| Formula | Symmetry | Case | Theory | Remark | Result |
|---|---|---|---|---|---|
| AlNO₄ | I-4 | - | GGA-PBEsol | - | bulk elastic modulus 51 GPa |
| LaCu2In | Fm-3m | -4.5% uniaxial strain along [111] | WC | - | density of states N(E) averaged over approximately EF ± 0.2 eV 0.366 states/eV per atom; average electron speed at the Fermi level 5.151 10⁵ m/s; E_strained − E_unstrained 15.62 meV/atom; uniaxial stress (+ tensile, − compressive) -6.188 GPa |
| ordered Sn₀.₃₇₅Si₀.₁₂₅Ge₀.₅ | P-43m | biaxially strained by +1.6% in the (001) plane | rev-vdW-DF2 | - | calculated Eg 0.0 eV |
| RhIrO4 | Cmmm | +1.6% uniaxial strain along [001], other dimensions held | LDA | - | density of states N(E) averaged over approximately EF ± 0.2 eV 0.517 states/eV per atom |
| Nb₂TaHfN₄ | P2/m | - | PET-OMAD-S (machine-learned potential) | - | cell volume per atom 11 Å³ per atom |
| ordered Hf₀.₂₅Zr₀.₇₅O₂ | Pm-3m | - | GGA-PBEsol | - | calculated Eg^dir 3.335 eV |
| Mo₂WNb₂ | C2/m | ε = +2.4% along [010], all other strain components zero | GGA-PBEsol | - | ⟨dNN⟩ 2.718 Å; shortest Mo–neighbor distance in the first coordination shell 2.683 Å; distance from molybdenum to the furthest atom in its first coordination sphere 3.245 Å |
| AlFeLa₂O₆ | Fm-3m | - | GGA-PBE | doubtful: it includes the strain energy of another functional's geometry | formation energy -2.8 eV per atom |